First-principles data

PBEsol ΔSCF on r²SCAN+rVV10 geometries predicts that a surface Ir atom (bonded to 9 Ir, and to Co of the adsorbate; 1.2 Å below the adsorbate-free surface's top heavy atom; one of 2 alike) beside reacted dicobalt hexacarbonyl tert-butylacetylene (split into C10H10Co2O4 (on Ir), CO (on Ir and O) and CO2 (with O from the slab, with no bond to the surface)) on Ir(111), with a quarter layer of O in fcc hollows (2×2) (coverage 0.98 per nm²) (remark: its lab check passed, but had no case like this; other products may be lower) has an E_B(Ir 4f7/2) (E_F = 0, calibrated to one experimental line) of 60.37 eV and a ΔE_B(Ir 4f7/2) relative to the substrate line of -0.44 eV.